HSE06 ΔSCF on r2SCAN+rVV10 geometries run on OH-terminated amorphous SiO2 (4.1 OH nm⁻²), N atom (in a molecule with no bond to the surface; bonded to 2 H and N; accepting 2 H bonds from O; one of 2 alike) of intact adsorbed N2H4, coverage 0.69 per nm² (remark: not checked against measurements; one small patch, and a learned potential made the glass; the surface is metastable, as it has a lower form) finished: N 1s core-level shift with respect to N bound to 2 H and another N in gaseous N2H4 = 1.07 eV